DFT results

In3Al2P2As3 [R3m], -0.5% biaxial strain in the (0001) plane by DFT-r2SCAN (remark: without LO-TO splitting) -> highest zone-center phonon frequency 436 cm⁻¹